Calculations on Sc₄CoGa₃ (Pmm2, no. 25) with PBEsol yield a heat of formation of -0.55 eV atom⁻¹.

With r²SCAN, we obtain for ScGe₃O₆H₃ (R3m, no. 160) a heat of formation of -1.46 eV atom⁻¹.

Calculations on Cr₃W (Immm, no. 71) with PET-OMat-S (machine-learned potential) yield a heat of formation of 0.07 eV atom⁻¹.

Calculations on Hf₂Ti₂Ge₃ (C2/m, no. 12) with WC (remark: doubtful: it includes the strain energy of another functional's geometry) yield a heat of formation of -0.52 eV atom⁻¹.

With MACE-MPA-0 (machine-learned potential), we obtain for Li₂YLuS₄ (I-4m2, no. 119) a heat of formation of -1.85 eV atom⁻¹.

With HSE06, we obtain for TiPt₂Al₅ (I4/mmm, no. 139) a heat of formation of -0.80 eV atom⁻¹.

Calculations on FrK₂AgAu₂Bi₂ (C2/m, no. 12) with r2SCAN+SOC (remark: doubtful: it includes the strain energy of another functional's geometry) yield a heat of formation of -0.39 eV atom⁻¹.

With r²SCAN, we obtain for KInCl₃ (R3, no. 146) a heat of formation of -1.66 eV atom⁻¹.